Within r2SCAN, interstitial hydrogen in amorphous indium tungsten oxide (In:W = 14:1) (charge -1, as a hydroxyl whose O is bonded to In at 2.14 Å, In at 2.20 Å, In at 2.43 Å, with the next O 2.07 Å from H) (remark: a learned potential made the glass; this method's wavenumbers just missed their lab check) is found to have a harmonic vibrational frequency of the O-H stretch of 3664 cm-1, a d(O–H) of 0.968 Å and a H Bader charge of 0.59 e.
Within r2SCAN, hydrogen interstitial (H_i) in a-Al-Sn-Zn-O with Al:Sn:Zn = 1:2:4 (charge -1, as a hydroxyl whose O is bonded to Zn at 1.93 Å, Zn at 1.95 Å, with the next O 2.23 Å from H) (remark: a learned potential made the glass; this method's wavenumbers just missed their lab check) is found to have a harmonic vibrational frequency of the O-H stretch of 3709 cm-1, a d(O–H) of 0.967 Å and a H Bader charge of 0.57 e.
Within r2SCAN, interstitial hydrogen in amorphous indium silicon oxide (In:Si = 14:1) (charge -1, as a hydroxyl whose O is bonded to In at 2.16 Å, In at 2.29 Å, In at 2.38 Å, with the next O 1.64 Å from H) (remark: a learned potential made the glass; this method's wavenumbers just missed their lab check) is found to have a harmonic vibrational frequency of the O-H stretch of 3181 cm-1, a d(O–H) of 0.990 Å and a H Bader charge of 0.60 e.
Within r2SCAN, interstitial hydrogen in amorphous indium yttrium oxide (In:Y = 5:1) (charge +1, as a hydroxyl whose O is bonded to In at 2.28 Å, In at 2.29 Å, Y at 2.41 Å, with the next O 1.66 Å from H) (remark: a learned potential made the glass; this method's wavenumbers just missed their lab check) is found to have a harmonic vibrational frequency of the O-H stretch of 2908 cm-1, a d(O–H) of 1.004 Å and a H Bader charge of 0.61 e.
interstitial hydrogen in low-density amorphous InGaZnO4 (4.75 g/cm³) (charge +1, as a hydroxyl whose O is bonded to Ga at 2.05 Å, Zn at 2.15 Å, In at 2.33 Å, with the next O 2.32 Å from H) was studied in r2SCAN (remark: a learned potential made the glass; this method's wavenumbers just missed their lab check), where its harmonic vibrational frequency of the O-H stretch equals 3658 cm-1, its d(O–H) equals 0.972 Å and its H Bader charge equals 0.59 e.
Within r2SCAN, interstitial H in amorphous In-Si oxide (In:Si = 5:1) (charge -1, as a hydroxyl whose O is bonded to In at 2.22 Å, In at 2.36 Å, In at 2.51 Å, with the next O 2.88 Å from H) (remark: a learned potential made the glass; this method's wavenumbers just missed their lab check) is found to have a harmonic vibrational frequency of the O-H stretch of 3710 cm-1, a d(O–H) of 0.966 Å and a H Bader charge of 0.52 e.
interstitial hydrogen in amorphous indium tin oxide (In:Sn = 5:1) (charge +1, as a hydroxyl whose O is bonded to In at 2.17 Å, In at 2.25 Å, In at 2.35 Å, with the next O 1.88 Å from H) was studied in r2SCAN (remark: a learned potential made the glass; this method's wavenumbers just missed their lab check), where its harmonic vibrational frequency of the O-H stretch equals 3493 cm-1, its d(O–H) equals 0.975 Å and its H Bader charge equals 0.60 e.
hydrogen interstitial (H_i) in a-In-Sn-Zn-O with In:Sn:Zn = 3:1:2 (charge +1, as a hydroxyl whose O is bonded to In at 2.15 Å, In at 2.19 Å, Zn at 2.36 Å, with the next O 1.9 Å from H) was studied in r2SCAN (remark: a learned potential made the glass; this method's wavenumbers just missed their lab check), where its harmonic vibrational frequency of the O-H stretch equals 3287 cm-1, its d(O–H) equals 0.989 Å and its H Bader charge equals 0.63 e.